Computed values

Formula & Symmetry & Method & Quadrupole coupling of ¹²¹Sb [mm/s] \\
\hline
Rb₂NaSbCl₆ & Fm3̄m, no. 225 & r2SCAN+rVV10 & 0.00 \\